K4CuAgSb2 [C2/m]; r²SCAN+rVV10; C44: 8.0 GPa; C55: 21.6 GPa; C66: 3.8 GPa; C15: 0.2 GPa; C25: -0.4 GPa; C35: -1.3 GPa
TiPN3 [P-1]; DFT (r2SCAN); C45: 3.1 GPa; C46: 1.8 GPa; C56: -0.1 GPa
LaYCo4 [Pmmm]; DFT (r2SCAN); C44: 37.8 GPa; C55: 37.8 GPa; C66: 38.4 GPa
PrP2 [P2_1/c]; DFT (r2SCAN); C46: -2.1 GPa
orthorhombic PrBO3; DFT (r2SCAN); C44: 70.5 GPa; C55: 70.7 GPa; C66: 42.8 GPa
C2H8NNaO6P2 [P-1]; r²SCAN+rVV10; C44: 12.8 GPa; C55: 12.2 GPa; C66: 18.9 GPa; C14: -4.6 GPa; C15: -3.1 GPa; C16: 0.4 GPa
Y2AgBiO6 [R3]; DFT (r2SCAN); C15: 2.5 GPa
Ca2FeTeO6 [P-1]; r²SCAN+U; C45: -4.6 GPa; C46: -5.7 GPa; C56: -1.9 GPa
CsGaS2-mC16 [C2/c]; r²SCAN+rVV10; C44: 4.0 GPa; C55: 14.8 GPa; C66: 10.2 GPa; C15: -6.0 GPa; C25: 0.0 GPa; C35: -11.4 GPa
Ir2In2B [Immm]; DFT (r2SCAN); C11: 268 GPa; C12: 94.7 GPa; C13: 131 GPa; C22: 324 GPa; C23: 89.1 GPa; C33: 258 GPa
Li5NbO5 [C2/m]; DFT (r2SCAN); C11: 174 GPa; C12: 76.3 GPa; C13: 31.4 GPa; C22: 272 GPa; C23: 52.8 GPa; C33: 228 GPa
RbAgCeF6 [P312]; DFT (r2SCAN); C11: 32.8 GPa; C12: 25.8 GPa; C13: 17.4 GPa; C33: 17.7 GPa; C44: 10.7 GPa; C15: -2.6 GPa
CoAu2Sn4 [C2/m]; DFT (r2SCAN); C44: 49.9 GPa; C55: 37.7 GPa; C66: 34.0 GPa; C15: -13.7 GPa; C25: 13.6 GPa; C35: 15.1 GPa
Sn3Se4 [R-3m]; r²SCAN+rVV10; C11: 73.4 GPa; C12: 23.9 GPa; C13: 28.4 GPa; C33: 46.4 GPa; C44: 8.4 GPa; C14: 0.1 GPa
(ClF2)(BF4) [P2_1/c]; r²SCAN+rVV10; C11: 25.7 GPa; C12: 15.4 GPa; C13: 6.7 GPa; C22: 26.7 GPa; C23: 10.8 GPa; C33: 29.1 GPa
IrAu2Sn4 [C2/m]; DFT (r2SCAN); C11: 176 GPa; C12: 56.3 GPa; C13: 64.1 GPa; C22: 127 GPa; C23: 89.1 GPa; C33: 127 GPa